HSE06 predicts that Be2Zn5S4Se3 (R3m) has a computed bandgap of 2.88 eV.
HSE06 gives KNa₂Au₃SbP (R3m, No. 160) (under biaxial strain of -1.6% in the (0001) plane) a computed direct gap Eg,dir of 0.816 eV, an E_strain of 2.088 meV atom⁻¹ and an avg. in-plane stress (+ = tension) of -0.857 GPa.